tetragonal (P42/nmc) ZrO₂ co-doped with 3.12 at.% In and 3.12 at.% Ta (cation basis), stress-free, Zr₃₀InTaO₆₄ SQS supercell, one configuration by HSE06 on r²SCAN+rVV10 geometries (remark: the same calculation in r2SCAN+rVV10 missed its lab check) -> total energy relative to the ferroelectric orthorhombic phase (Pca21) 33.5 meV per formula unit
amorphous SiO2 with 4.1 Si-CH3 per nm², etch step (*O)2Si(CH3)2 + HF(g) + HF(g) → (*O)SiF(CH3)2 + *OH + HF(g) (HF breaking the Si-O back bond, with a second HF as the proton's relay), at the Si that starts bonded to O at 1.64, O at 1.65, C at 1.84 and C at 1.85 Å, whose 1.65 Å bond breaks, 1.45 nm² cell by transition-state theory on HSE06-D3(BJ)//r²SCAN+rVV10 with a ωB97M-V cluster correction (remark: r2SCAN+rVV10 missed its lab check on barriers; may include the release of crowding strain; one patch of a glass that a learned potential made; one site of one small amorphous model) -> log10 of the elementary-step rate constant in s⁻¹ from the adsorbed state at T = 25 °C -6.6, log10 of the elementary-step rate constant in s⁻¹ from the adsorbed state at T = 250 °C 1.0, log10 of the elementary-step rate constant in s⁻¹ from the adsorbed state at T = 600 °C 5.1
monoclinic HfO₂, Co interstitial, total magnetic moment 0 μB for q = -1 and 1 μB for q = -2 by DFT-r2SCAN (remark: a lower electronic state was found; one charge is never the lowest (negative U); one charge would lose its carrier to a band; from an extrapolated curve; such values missed their lab check) -> reorganisation energy λ for q = -2, starting at the q = -1 equilibrium geometry 1.73 eV
isolated neutral Tc–Sb diatomic system, lowest electronic state found, classical scattering, repulsive part of the potential, Tc projectile on a stationary Sb target, lab-frame energy by scalar-relativistic r²SCAN (remark: not checked against measurements) -> Sn at 180 eV 482 eV Å², Sn at 541 eV 918 eV Å², Sn at 1804 eV 1690 eV Å², Sn at 5412 eV 2780 eV Å²